Calculated properties

[r2SCAN meta-GGA] amorphous In-Ga-Zn oxide (In:Ga:Zn = 4:2:3), O atom (bonded to 3 In and 1 Zn; 3.10 Å from the defect) at an O vacancy with one H 3.7 Å away (charge -1; as H on metal; the missing O was bonded to 1 In, 1 Ga and 2 Zn; the metals nearest to the vacant site are Zn at 1.6 Å, In at 2.0 Å, In at 2.2 Å, Zn at 2.3 Å and Ga at 3.0 Å) (remark: not checked against measurements; a learned potential made the glass; it may ionize in a larger cell; metals trap two of the electrons, and in HSE06 such forms are almost never as stable as charge +1; without the cell's charged background, about 0.2 eV higher per unit of positive charge; with the core hole its sign may differ): O 1s BE shift (initial state only) vs. mean O BE of the defect-free film = -0.04 eV, initial-state contribution to the O 1s binding energy shift, referenced to the same atom with no defect present = -0.19 eV
[r2SCAN meta-GGA] amorphous indium-zinc oxide (1:5 In:Zn), O atom (bonded to 2 In and 2 Zn; 3.00 Å from the defect) at an O vacancy holding two H (charge 0; as two H on metals; the missing O was bonded to 2 In and 2 Zn; nearest metals Zn at 1.9 Å, In at 2.2 Å, In at 2.5 Å, Zn at 2.7 Å and Zn at 3.6 Å) (remark: not checked against measurements; a learned potential made the glass; with the core hole its sign may differ): O 1s BE shift (initial state only) vs. mean O BE of the defect-free film = 0.63 eV, initial-state contribution to the O 1s binding energy shift, referenced to the same atom with no defect present = -0.03 eV
[r2SCAN meta-GGA] amorphous phase of In-Ga-Zn-O with 1:1:4 cation stoichiometry, O atom (bonded to 1 In and 3 Zn; 3.34 Å from the defect) at an O vacancy with one H 3.4 Å away (charge -1; as H on metal; the missing O was bonded to 1 Ga and 2 Zn; the metals nearest to the vacant site are Zn at 1.6 Å, Zn at 1.7 Å, Zn at 2.1 Å, Zn at 2.2 Å and Zn at 3.3 Å) (remark: not checked against measurements; a learned potential made the glass; it may ionize in a larger cell; metals trap two of the electrons, and in HSE06 such forms are almost never as stable as charge +1; includes a lasting rearrangement of the glass; without the cell's charged background, about 0.2 eV higher per unit of positive charge; with the core hole its sign may differ): O 1s BE shift (initial state only) vs. mean O BE of the defect-free film = 0.15 eV, initial-state contribution to the O 1s binding energy shift, referenced to the same atom with no defect present = -0.25 eV
[r2SCAN meta-GGA] amorphous phase of In-Ga-Zn-O with 1:1:2 cation stoichiometry, O atom (neighbours Ga at 1.85 Å (which has 4 O), Zn at 1.90 Å (4 O), Ga at 1.94 Å (3 O); 3.09 Å from the defect) at an O vacancy holding one H (charge -1; as H on metal; the missing O was bonded to 1 Ga and 2 Zn; nearest metals Zn at 1.6 Å, Ga at 1.7 Å, Zn at 2.1 Å, Zn at 3.2 Å and Ga at 3.3 Å) (remark: not checked against measurements; a learned potential made the glass; it may ionize in a larger cell; metals trap two of the electrons, and in HSE06 such forms are almost never as stable as charge +1; without the cell's charged background, about 0.2 eV higher per unit of positive charge; with the core hole its sign may differ): O 1s BE shift (initial state only) vs. mean O BE of the defect-free film = -0.24 eV, initial-state contribution to the O 1s binding energy shift, referenced to the same atom with no defect present = -0.43 eV
[r2SCAN meta-GGA] amorphous phase of In-Ga-Zn-O with 10:1:1 cation stoichiometry, O atom (bonded to 3 In and 1 Ga; 3.46 Å from the defect) at an O vacancy holding two H (charge 0; as two H on metals; the missing O was bonded to 2 Ga and 1 Zn; nearest metals Ga at 1.6 Å, Ga at 2.1 Å, Zn at 2.1 Å, Ga at 3.2 Å and In at 3.5 Å) (remark: not checked against measurements; a learned potential made the glass; includes a lasting rearrangement of the glass; with the core hole its sign may differ): O 1s BE shift (initial state only) vs. mean O BE of the defect-free film = 0.05 eV, initial-state contribution to the O 1s binding energy shift, referenced to the same atom with no defect present = -0.01 eV
[r2SCAN meta-GGA] amorphous In-Zn oxide (In:Zn = 1:1), O atom (bonded to 3 In; 3.11 Å from the defect) at an O vacancy holding two H (charge 0; as two H on metals; the missing O was bonded to 3 In and 1 Zn; nearest metals Zn at 1.9 Å, In at 2.1 Å, In at 2.2 Å, In at 2.8 Å and In at 3.0 Å) (remark: not checked against measurements; a learned potential made the glass; with the core hole its sign may differ): O 1s BE shift (initial state only) vs. mean O BE of the defect-free film = -0.07 eV, initial-state contribution to the O 1s binding energy shift, referenced to the same atom with no defect present = 0.05 eV
[r2SCAN meta-GGA] amorphous In-Ga-Zn oxide (In:Ga:Zn = 3:2:1), O atom (bonded to 1 In, 1 Ga and 1 Zn; 2.79 Å from the defect) at an O vacancy holding one H (charge +1; as H on metal; the missing O was bonded to 1 Ga and 3 Zn; nearest metals Ga at 1.8 Å, Zn at 2.1 Å, Zn at 2.4 Å, Zn at 2.5 Å and In at 3.2 Å) (remark: not checked against measurements; a learned potential made the glass; without the cell's charged background, about 0.2 eV higher per unit of positive charge; with the core hole its sign may differ): O 1s BE shift (initial state only) vs. mean O BE of the defect-free film = -0.08 eV, initial-state contribution to the O 1s binding energy shift, referenced to the same atom with no defect present = 0.02 eV
[r2SCAN meta-GGA] amorphous phase of In-Ga-Zn-O with 1:4:1 cation stoichiometry, O atom (bonded to 3 Ga; 3.79 Å from the defect) at interstitial H (charge +1; as a hydroxyl; nearest metals Ga at 2.4 Å, Ga at 2.4 Å, Ga at 2.7 Å, In at 3.1 Å and Ga at 3.1 Å) (remark: not checked against measurements; a learned potential made the glass; without the cell's charged background, about 0.2 eV higher per unit of positive charge; with the core hole its sign may differ): O 1s BE shift (initial state only) vs. mean O BE of the defect-free film = -0.21 eV, initial-state contribution to the O 1s binding energy shift, referenced to the same atom with no defect present = 0.22 eV
[r2SCAN meta-GGA] amorphous In-Zn oxide (In:Zn = 2:1), O atom (bonded to 2 In and 2 Zn; 2.78 Å from the defect) at an O vacancy with one H 3.3 Å away (charge -1; as H on metal; the missing O was bonded to 3 In and 1 Zn; the metals nearest to the vacant site are In at 1.8 Å, In at 1.9 Å, In at 2.0 Å, In at 3.4 Å and In at 3.5 Å) (remark: not checked against measurements; a learned potential made the glass; metals trap two of the electrons, and in HSE06 such forms are almost never as stable as charge +1; without the cell's charged background, about 0.2 eV higher per unit of positive charge; with the core hole its sign may differ): O 1s BE shift (initial state only) vs. mean O BE of the defect-free film = 0.15 eV, initial-state contribution to the O 1s binding energy shift, referenced to the same atom with no defect present = 0.27 eV
[r2SCAN meta-GGA] amorphous gallium-zinc oxide (1:2 Ga:Zn), O atom (bonded to 3 Ga; 3.14 Å from the defect) at an O vacancy holding one H (charge -1; as H on metal; the missing O was bonded to 2 Ga and 1 Zn; nearest metals Zn at 1.8 Å, Ga at 1.9 Å, Ga at 2.1 Å, Zn at 2.7 Å and Ga at 3.4 Å) (remark: not checked against measurements; a learned potential made the glass; metals trap two of the electrons, and in HSE06 such forms are almost never as stable as charge +1; without the cell's charged background, about 0.2 eV higher per unit of positive charge; with the core hole its sign may differ): O 1s BE shift (initial state only) vs. mean O BE of the defect-free film = 0.06 eV, initial-state contribution to the O 1s binding energy shift, referenced to the same atom with no defect present = -0.10 eV
[r2SCAN meta-GGA] amorphous In-Ga oxide (In:Ga = 2:1), O atom (neighbours In at 2.17 Å (which has 5 O), In at 2.18 Å (6 O), In at 2.18 Å (5 O), In at 2.29 Å (6 O)), defect-free, quenched sample 7 (remark: not checked against measurements; a learned potential made the glass): O 1s BE shift (initial state only) vs. mean O BE of the defect-free film = 0.38 eV
[r2SCAN meta-GGA] amorphous phase of In-Ga-Zn-O with 2:1:3 cation stoichiometry, O atom (bonded to 2 In and 2 Zn; 2.78 Å from the defect) at an O vacancy holding two H (charge 0; as two H on metals; the missing O was bonded to 4 In; nearest metals In at 2.2 Å, In at 2.3 Å, In at 2.4 Å, In at 2.8 Å and Zn at 3.0 Å) (remark: not checked against measurements; a learned potential made the glass; with the core hole its sign may differ): O 1s BE shift (initial state only) vs. mean O BE of the defect-free film = -0.11 eV, initial-state contribution to the O 1s binding energy shift, referenced to the same atom with no defect present = 0.17 eV
[r2SCAN meta-GGA] amorphous phase of In-Ga-Zn-O with 2:1:2 cation stoichiometry, O atom (bonded to 2 In, 1 Ga and 1 Zn; 3.59 Å from the defect) at an O vacancy (charge +2; the missing O was bonded to 2 In, 1 Ga and 1 Zn; nearest metals Ga at 1.6 Å, Zn at 2.1 Å, In at 2.6 Å, In at 2.8 Å and Zn at 3.4 Å) (remark: not checked against measurements; a learned potential made the glass; without the cell's charged background, about 0.2 eV higher per unit of positive charge; with the core hole its sign may differ): O 1s BE shift (initial state only) vs. mean O BE of the defect-free film = 0.55 eV, initial-state contribution to the O 1s binding energy shift, referenced to the same atom with no defect present = 0.06 eV
[r2SCAN meta-GGA] amorphous gallium-zinc oxide (2:1 Ga:Zn), O atom (bonded to 3 Ga and 1 Zn; 3.24 Å from the defect) at an O vacancy (charge +2; the missing O was bonded to 2 Ga and 1 Zn; nearest metals Zn at 2.4 Å, Ga at 2.5 Å, Ga at 2.8 Å, Ga at 2.9 Å and Zn at 3.3 Å) (remark: not checked against measurements; a learned potential made the glass; without the cell's charged background, about 0.2 eV higher per unit of positive charge; with the core hole its sign may differ): O 1s BE shift (initial state only) vs. mean O BE of the defect-free film = 0.24 eV, initial-state contribution to the O 1s binding energy shift, referenced to the same atom with no defect present = -0.28 eV
[r2SCAN meta-GGA] amorphous gallium-zinc oxide (5:1 Ga:Zn), O atom (bonded to 3 Ga; 2.39 Å from the defect) at interstitial H (charge +1; as a hydroxyl; nearest metals Ga at 2.3 Å, Ga at 2.4 Å, Ga at 2.7 Å, Ga at 2.9 Å and Ga at 3.1 Å) (remark: not checked against measurements; a learned potential made the glass; without the cell's charged background, about 0.2 eV higher per unit of positive charge; with the core hole its sign may differ): O 1s BE shift (initial state only) vs. mean O BE of the defect-free film = 0.16 eV, initial-state contribution to the O 1s binding energy shift, referenced to the same atom with no defect present = -0.11 eV
[r2SCAN meta-GGA] Ga2O3 (amorphous), O atom (bonded to 3 Ga; 2.61 Å from the defect) at an O vacancy (charge 0; the missing O was bonded to 3 Ga; nearest metals Ga at 1.4 Å, Ga at 1.5 Å, Ga at 2.8 Å, Ga at 3.2 Å and Ga at 3.3 Å) (remark: not checked against measurements; a learned potential made the glass; with the core hole its sign may differ): O 1s BE shift (initial state only) vs. mean O BE of the defect-free film = -0.16 eV, initial-state contribution to the O 1s binding energy shift, referenced to the same atom with no defect present = 0.04 eV
[r2SCAN meta-GGA] amorphous phase of In-Ga-Zn-O with 3:1:2 cation stoichiometry, O atom (bonded to 2 In and 1 Ga; 2.78 Å from the defect) at an O vacancy with one H 2.0 Å away (charge -1; as H on metal; the missing O was bonded to 3 In; the metals nearest to the vacant site are In at 1.7 Å, In at 1.7 Å, In at 2.2 Å, Ga at 3.6 Å and Ga at 3.6 Å) (remark: not checked against measurements; a learned potential made the glass; metals trap two of the electrons, and in HSE06 such forms are almost never as stable as charge +1; without the cell's charged background, about 0.2 eV higher per unit of positive charge; with the core hole its sign may differ): O 1s BE shift (initial state only) vs. mean O BE of the defect-free film = -0.18 eV, initial-state contribution to the O 1s binding energy shift, referenced to the same atom with no defect present = 0.01 eV
[r2SCAN meta-GGA] amorphous In-Ga-Zn oxide (In:Ga:Zn = 1:3:6), O atom (bonded to 4 Zn; 3.41 Å from the defect) at an O vacancy (charge 0; the missing O was bonded to 1 Ga and 2 Zn; nearest metals Zn at 1.3 Å, Ga at 1.6 Å, Ga at 2.8 Å, Zn at 2.9 Å and Zn at 3.4 Å) (remark: not checked against measurements; a learned potential made the glass; with the core hole its sign may differ): O 1s BE shift (initial state only) vs. mean O BE of the defect-free film = 0.07 eV, initial-state contribution to the O 1s binding energy shift, referenced to the same atom with no defect present = 0.01 eV
[r2SCAN meta-GGA] amorphous InGaZnO4 quenched at 3 K/ps, O atom (neighbours Zn at 1.90 Å (which has 5 O), Zn at 2.00 Å (4 O), In at 2.13 Å (5 O); 2.42 Å from the defect) at an O vacancy with one H 2.4 Å away (charge -1; as H on metal; the missing O was bonded to 2 Ga and 1 Zn; the metals nearest to the vacant site are Zn at 1.4 Å, Ga at 1.4 Å, Ga at 2.0 Å, Zn at 3.4 Å and Zn at 3.7 Å) (remark: not checked against measurements; a learned potential made the glass; it may ionize in a larger cell; metals trap two of the electrons, and in HSE06 such forms are almost never as stable as charge +1; without the cell's charged background, about 0.2 eV higher per unit of positive charge; with the core hole its sign may differ): O 1s BE shift (initial state only) vs. mean O BE of the defect-free film = -0.90 eV, initial-state contribution to the O 1s binding energy shift, referenced to the same atom with no defect present = -0.55 eV
[r2SCAN meta-GGA] amorphous indium-gallium oxide (1:5 In:Ga), O atom (bonded to 3 Ga; 2.48 Å from the defect) at an O vacancy holding two H (charge 0; as two H on metals; the missing O was bonded to 1 In and 2 Ga; nearest metals Ga at 1.6 Å, Ga at 2.1 Å, In at 2.4 Å, Ga at 3.2 Å and Ga at 3.6 Å) (remark: not checked against measurements; a learned potential made the glass; with the core hole its sign may differ): O 1s BE shift (initial state only) vs. mean O BE of the defect-free film = 0.31 eV, initial-state contribution to the O 1s binding energy shift, referenced to the same atom with no defect present = 0.04 eV
[r2SCAN meta-GGA] amorphous phase of In-Ga-Zn-O with 2:1:1 cation stoichiometry, O atom (bonded to 3 In and 1 Ga; 2.77 Å from the defect) at an O vacancy (charge 0; the missing O was bonded to 3 In and 1 Zn; nearest metals In at 1.8 Å, Zn at 2.1 Å, In at 2.3 Å, In at 2.3 Å and Ga at 3.3 Å) (remark: not checked against measurements; a learned potential made the glass; with the core hole its sign may differ): O 1s BE shift (initial state only) vs. mean O BE of the defect-free film = -0.15 eV, initial-state contribution to the O 1s binding energy shift, referenced to the same atom with no defect present = 0.47 eV
[r2SCAN meta-GGA] In2O3 (amorphous), O atom (bonded to 4 In; 3.80 Å from the defect) at interstitial H (charge -1; as H on metal; nearest metals In at 1.9 Å, In at 2.1 Å, In at 2.9 Å, In at 3.3 Å and In at 3.4 Å) (remark: not checked against measurements; a learned potential made the glass; usually not the lowest form at this charge; without the cell's charged background, about 0.2 eV higher per unit of positive charge; with the core hole its sign may differ): O 1s BE shift (initial state only) vs. mean O BE of the defect-free film = -0.18 eV, initial-state contribution to the O 1s binding energy shift, referenced to the same atom with no defect present = -0.12 eV
[r2SCAN meta-GGA] amorphous gallium-zinc oxide (1:1 Ga:Zn), O atom (neighbours Ga at 1.87 Å (which has 4 O), Zn at 1.90 Å (3 O), Zn at 1.97 Å (4 O), Zn at 2.15 Å (4 O); 2.75 Å from the defect) at an O vacancy (charge +2; the missing O was bonded to 4 Zn; nearest metals Zn at 2.3 Å, Zn at 2.5 Å, Zn at 2.7 Å, Zn at 2.7 Å and Ga at 3.3 Å) (remark: not checked against measurements; a learned potential made the glass; without the cell's charged background, about 0.2 eV higher per unit of positive charge; with the core hole its sign may differ): O 1s BE shift (initial state only) vs. mean O BE of the defect-free film = 0.74 eV, initial-state contribution to the O 1s binding energy shift, referenced to the same atom with no defect present = 0.82 eV
[r2SCAN meta-GGA] amorphous indium-zinc oxide (1:3 In:Zn), O atom (bonded to 2 In and 3 Zn; 3.71 Å from the defect) at an O vacancy (charge +2; the missing O was bonded to 1 In and 3 Zn; nearest metals Zn at 2.2 Å, Zn at 2.4 Å, Zn at 2.4 Å, In at 2.6 Å and Zn at 3.1 Å) (remark: not checked against measurements; a learned potential made the glass; without the cell's charged background, about 0.2 eV higher per unit of positive charge; with the core hole its sign may differ): O 1s BE shift (initial state only) vs. mean O BE of the defect-free film = -0.26 eV, initial-state contribution to the O 1s binding energy shift, referenced to the same atom with no defect present = -0.18 eV